Calculations on H incorporated on the Sb sublattice in GaSb with DD-RSH-CAM yield a distance from the H atom to its nearest neighbour, Ga (charge +2) of 1.62 Å, a displacement of the H atom from the lattice site (charge +2) of 0.87 Å, a distance from the H atom to its nearest neighbour, Ga (charge 0) of 1.61 Å, a displacement of the H atom from the lattice site (charge 0) of 0.99 Å, a distance from the H atom to its nearest neighbour, Ga (charge -2) of 1.66 Å and a displacement of the H atom from the lattice site (charge -2) of 1.19 Å. Calculations on B2 ScCu in Pm-3m with TASK (remark: not checked against measurements) yield a Fermi surface area summed over both spins of 34.1 Å⁻², a mean Fermi velocity of 6.57 ×10⁵ m/s and a density of states at the Fermi level of 0.573 states/(eV atom). Calculations on an adatom of nitrogen on the (10-10)-oriented ruthenium surface (1.4 N atoms per nm², energetically preferred site) with RPBE on rescaled rev-vdW-DF2 geometries (remark: the same calculation in rev-vdW-DF2 missed its lab check on pure metals) yield an adsorption energy (N taken from gaseous NH3 minus 3/2 H2, negative if exothermic) of 0.46 eV. With r2SCAN with semicore states, we obtain for an O atom (bonded to 2 Ga and 1 Zn at 1.80 to 2.03 Å) in amorphous oxide of Ga and Zn in the atomic ratio 2:1 (quenched sample no. 2, free of defects) (remark: such values missed their lab check; a learned potential made the glass) a quadrupole coupling C_Q of ¹⁷O of 3.85 MHz.